DFT results

ωB97M-V/SMD//B3LYP-D4 gives the aqueous cleavage of the Si-Si bond of SiH2(OH)-SiH2BH3⁻ (a cluster model of boron-doped silicon) by HF (microsolvated by 3 extra waters, 1 mol/L etchant, associative route) (remark: this method missed its lab check) a gas-phase electronic part of the Gibbs energy barrier at 25 °C of 80.7 kJ/mol, a continuum solvation part of the Gibbs energy barrier at 25 °C of 1.9 kJ/mol, a zero-point part of the Gibbs energy barrier at 25 °C of 3.0 kJ/mol, a thermal enthalpy part of the Gibbs energy barrier at 25 °C of -2.6 kJ/mol and an entropic (-TΔS) part of the Gibbs energy barrier at 25 °C of 53.8 kJ/mol.
ωB97M-V/SMD//B3LYP-D4 gives HF2⁻ attack on a Ge(OH)3-OGe(OH)3 cluster representing GeO2 with Ge–O bond rupture in aqueous medium (microsolvated by 3 extra waters, 1 mol/L etchant, associative route) (remark: this method missed its lab check) a gas-phase electronic part of the Gibbs energy barrier at 25 °C of 3.6 kJ/mol, a continuum solvation part of the Gibbs energy barrier at 25 °C of 7.9 kJ/mol, a zero-point part of the Gibbs energy barrier at 25 °C of 4.7 kJ/mol, a thermal enthalpy part of the Gibbs energy barrier at 25 °C of -3.5 kJ/mol and an entropic (-TΔS) part of the Gibbs energy barrier at 25 °C of 9.0 kJ/mol.
ωB97M-V/SMD//B3LYP-D4 predicts that the aqueous cleavage of the Si-O bond of Si(OH)3-OSiH3 (a cluster model of SiO2) by water (helped by NH4⁺) (microsolvated by 3 extra waters, 1 mol/L etchant, associative route) (remark: this method missed its lab check) has a gas-phase electronic part of the Gibbs energy barrier at 25 °C of 60.6 kJ/mol, a continuum solvation part of the Gibbs energy barrier at 25 °C of -54.4 kJ/mol, a zero-point part of the Gibbs energy barrier at 25 °C of 19.1 kJ/mol, a thermal enthalpy part of the Gibbs energy barrier at 25 °C of -7.6 kJ/mol and an entropic (-TΔS) part of the Gibbs energy barrier at 25 °C of 68.9 kJ/mol.
ωB97M-V/SMD//B3LYP-D4 gives the aqueous cleavage of the Si-O bond of Si(OSiH3)2(SiH3)-OSiH3 (a cluster model of silicon's native oxide) by HF2⁻ (3 further explicit waters, etchant at 1 mol/L, associative path) (remark: this method missed its lab check) a gas-phase electronic part of the Gibbs energy barrier at 25 °C of -80.8 kJ/mol, a continuum solvation part of the Gibbs energy barrier at 25 °C of 57.7 kJ/mol, a zero-point part of the Gibbs energy barrier at 25 °C of 12.3 kJ/mol, a thermal enthalpy part of the Gibbs energy barrier at 25 °C of -2.2 kJ/mol and an entropic (-TΔS) part of the Gibbs energy barrier at 25 °C of 64.3 kJ/mol.
ωB97M-V/SMD//B3LYP-D4 predicts that the Ge–H bond-breaking reaction between the OH⁻ anion and the Ge model cluster GeH(GeH3)2-H with water as solvent (reactants plus 3 explicit H2O, etchant conc. 1 M, direct non-adduct route) (remark: this method missed its lab check; rough, as its top isn't a saddle; ωB97M-V's barriers for Ge and SiGe are far above those from measured etch rates) has a gas-phase electronic part of the Gibbs energy barrier at 25 °C of 87.9 kJ/mol, a continuum solvation part of the Gibbs energy barrier at 25 °C of -11.6 kJ/mol, a zero-point part of the Gibbs energy barrier at 25 °C of -3.4 kJ/mol, a thermal enthalpy part of the Gibbs energy barrier at 25 °C of 3.2 kJ/mol and an entropic (-TΔS) part of the Gibbs energy barrier at 25 °C of 45.3 kJ/mol.
ωB97M-V/SMD//B3LYP-D4 gives the aqueous cleavage of the Si-Cl bond of Si(OSiH3)3-Cl (a cluster model of SiO2 with leftover Cl) by F⁻ (microsolvated by 3 extra waters, 1 mol/L etchant, associative route) (remark: this method missed its lab check; rough, as its top isn't a saddle) a gas-phase electronic part of the Gibbs energy barrier at 25 °C of -43.4 kJ/mol, a continuum solvation part of the Gibbs energy barrier at 25 °C of 13.6 kJ/mol, a zero-point part of the Gibbs energy barrier at 25 °C of 11.4 kJ/mol, a thermal enthalpy part of the Gibbs energy barrier at 25 °C of -1.0 kJ/mol and an entropic (-TΔS) part of the Gibbs energy barrier at 25 °C of 62.8 kJ/mol.
ωB97M-V/SMD//B3LYP-D4 gives Ge–Si bond oxidation in GeH(SiH3)F-SiH3 (SiGe model cluster) by aqueous HO2⁻ (with 3 extra water molecules treated explicitly, 1 mol L⁻¹ etchant, oxidation via a multistep mechanism) (remark: this method missed its lab check; ωB97M-V's barriers for Ge and SiGe are far above those from measured etch rates) a gas-phase electronic part of the Gibbs energy barrier at 25 °C of 20.6 kJ/mol, a continuum solvation part of the Gibbs energy barrier at 25 °C of 23.3 kJ/mol, a zero-point part of the Gibbs energy barrier at 25 °C of -3.7 kJ/mol, a thermal enthalpy part of the Gibbs energy barrier at 25 °C of -2.3 kJ/mol and an entropic (-TΔS) part of the Gibbs energy barrier at 25 °C of 3.3 kJ/mol.
ωB97M-V/SMD//B3LYP-D4 predicts that aqueous-phase scission of the indium–nitrogen bond in In(OH)2(H2O)-NH2 (a molecular model for InN) by HBr (pathway with the new ligand coordinating to the metal first, 3 additional explicit waters, preformed etchant complex at 1 mol/L) (remark: this method missed its lab check; the metal has fewer neighbors than in many solids, so may react far more easily than its film; the metal may hold too few waters; ωB97M-V's barriers on metals are below measured ones) has a gas-phase electronic part of the Gibbs energy barrier at 25 °C of 38.4 kJ/mol, a continuum solvation part of the Gibbs energy barrier at 25 °C of 4.6 kJ/mol, a zero-point part of the Gibbs energy barrier at 25 °C of -4.7 kJ/mol, a thermal enthalpy part of the Gibbs energy barrier at 25 °C of -0.2 kJ/mol and an entropic (-TΔS) part of the Gibbs energy barrier at 25 °C of 1.5 kJ/mol.
ωB97M-V/SMD//B3LYP-D4 predicts that the aluminum silicate model compound Si(OH)3-OAl(OH)2(H2O) undergoing Si–O cleavage by H3PO4 in aqueous medium (microsolvated by 3 extra waters, 1 mol/L etchant, associative route) (remark: this method missed its lab check; the metal has fewer neighbors than in many solids, so may react far more easily than its film; the metal may hold too few waters; forms with a further bridge, which can be much lower, were left out) has a gas-phase electronic part of the Gibbs energy barrier at 25 °C of 82.9 kJ/mol, a continuum solvation part of the Gibbs energy barrier at 25 °C of -7.0 kJ/mol, a zero-point part of the Gibbs energy barrier at 25 °C of -16.7 kJ/mol, a thermal enthalpy part of the Gibbs energy barrier at 25 °C of 0.9 kJ/mol and an entropic (-TΔS) part of the Gibbs energy barrier at 25 °C of -2.1 kJ/mol.
ωB97M-V/SMD//B3LYP-D4 gives aqueous-phase scission of the titanium–oxygen bond in Ti(OH)3-OTi(OH)3 (a molecular model for TiO2) by H2SO4 (pathway with the new ligand coordinating to the metal first, 3 additional explicit waters, preformed etchant complex at 1 mol/L) (remark: this method missed its lab check; a lower path may exist; the metal has fewer neighbors than in many solids, so may react far more easily than its film; the metal may hold too few waters; ωB97M-V's barriers on metals are below measured ones; forms with a further bridge, which can be much lower, were left out) a gas-phase electronic part of the Gibbs energy barrier at 25 °C of 32.6 kJ/mol, a continuum solvation part of the Gibbs energy barrier at 25 °C of 29.4 kJ/mol, a zero-point part of the Gibbs energy barrier at 25 °C of -14.6 kJ/mol, a thermal enthalpy part of the Gibbs energy barrier at 25 °C of 1.7 kJ/mol and an entropic (-TΔS) part of the Gibbs energy barrier at 25 °C of -4.8 kJ/mol.
ωB97M-V/SMD//B3LYP-D4 gives Si–O bond cleavage by H2O in the titanium silicate cluster Si(OH)3-OTi(OH)3 in aqueous solution (associative reaction in pure water with 3 more waters included explicitly) (remark: this method missed its lab check; the metal has fewer neighbors than in many solids, so may react far more easily than its film; the metal may hold too few waters; forms with a further bridge, which can be much lower, were left out) a gas-phase electronic part of the Gibbs energy barrier at 25 °C of -20.9 kJ/mol, a continuum solvation part of the Gibbs energy barrier at 25 °C of 19.4 kJ/mol, a zero-point part of the Gibbs energy barrier at 25 °C of 16.4 kJ/mol, a thermal enthalpy part of the Gibbs energy barrier at 25 °C of -6.5 kJ/mol and an entropic (-TΔS) part of the Gibbs energy barrier at 25 °C of 59.3 kJ/mol.
ωB97M-V/SMD//B3LYP-D4 predicts that the SiH2F-GeH3 + H2O2 reaction in water (Si–Ge bond oxidation, cluster model of SiGe) (with 3 extra water molecules treated explicitly, 1 mol L⁻¹ etchant, oxidation via a multistep mechanism) (remark: this method missed its lab check; ωB97M-V's barriers for Ge and SiGe are far above those from measured etch rates) has a gas-phase electronic part of the Gibbs energy barrier at 25 °C of 25.2 kJ/mol, a continuum solvation part of the Gibbs energy barrier at 25 °C of 9.3 kJ/mol, a zero-point part of the Gibbs energy barrier at 25 °C of -1.1 kJ/mol, a thermal enthalpy part of the Gibbs energy barrier at 25 °C of -2.9 kJ/mol and an entropic (-TΔS) part of the Gibbs energy barrier at 25 °C of 55.2 kJ/mol.
ωB97M-V/SMD//B3LYP-D4 gives the GeH(GeH3)(SiH3)-SiH3 + H2O2 reaction in water (Ge–Si bond oxidation, cluster model of SiGe) (with 3 extra water molecules treated explicitly, 1 mol L⁻¹ etchant, oxidation via a multistep mechanism) (remark: this method missed its lab check; ωB97M-V's barriers for Ge and SiGe are far above those from measured etch rates) a gas-phase electronic part of the Gibbs energy barrier at 25 °C of 65.0 kJ/mol, a continuum solvation part of the Gibbs energy barrier at 25 °C of 22.0 kJ/mol, a zero-point part of the Gibbs energy barrier at 25 °C of -5.7 kJ/mol, a thermal enthalpy part of the Gibbs energy barrier at 25 °C of 1.2 kJ/mol and an entropic (-TΔS) part of the Gibbs energy barrier at 25 °C of 46.8 kJ/mol.
ωB97M-V/SMD//B3LYP-D4 gives aqueous-phase scission of the tungsten–oxygen bond in WO2(OH)-OWO2OH (a molecular model for WO3) by NH3 (microsolvated by 3 extra waters, 1 mol/L etchant, metal binds the entering ligand first) (remark: this method missed its lab check; the metal has fewer neighbors than in many solids, so may react far more easily than its film; the metal may hold too few waters; ωB97M-V's barriers on metals are below measured ones; forms with a further bridge, which can be much lower, were left out) a gas-phase electronic part of the Gibbs energy barrier at 25 °C of 3.6 kJ/mol, a continuum solvation part of the Gibbs energy barrier at 25 °C of 77.6 kJ/mol, a zero-point part of the Gibbs energy barrier at 25 °C of -9.8 kJ/mol, a thermal enthalpy part of the Gibbs energy barrier at 25 °C of 1.0 kJ/mol and an entropic (-TΔS) part of the Gibbs energy barrier at 25 °C of -2.8 kJ/mol.
ωB97M-V/SMD//B3LYP-D4 gives the aqueous cleavage of the Si-H bond of SiHF2-H by water (3 further explicit waters, in pure water, associative path) (remark: this method missed its lab check) a gas-phase electronic part of the Gibbs energy barrier at 25 °C of 83.1 kJ/mol, a continuum solvation part of the Gibbs energy barrier at 25 °C of -54.4 kJ/mol, a zero-point part of the Gibbs energy barrier at 25 °C of -3.1 kJ/mol, a thermal enthalpy part of the Gibbs energy barrier at 25 °C of -1.3 kJ/mol and an entropic (-TΔS) part of the Gibbs energy barrier at 25 °C of 41.9 kJ/mol.
ωB97M-V/SMD//B3LYP-D4 gives the aqueous cleavage of the Hf-O bond of Hf(OH)3-OTi(OH)3 (a cluster model of doped or mixed HfO2) by water (3 further explicit waters, in pure water, hydrolysis) (remark: this method missed its lab check; the metal has fewer neighbors than in many solids, so may react far more easily than its film; the metal may hold too few waters; ωB97M-V's barriers on metals are below measured ones; forms with a further bridge, which can be much lower, were left out) a gas-phase electronic part of the Gibbs energy barrier at 25 °C of 69.1 kJ/mol, a continuum solvation part of the Gibbs energy barrier at 25 °C of 4.1 kJ/mol, a zero-point part of the Gibbs energy barrier at 25 °C of -1.4 kJ/mol, a thermal enthalpy part of the Gibbs energy barrier at 25 °C of -4.9 kJ/mol and an entropic (-TΔS) part of the Gibbs energy barrier at 25 °C of 9.5 kJ/mol.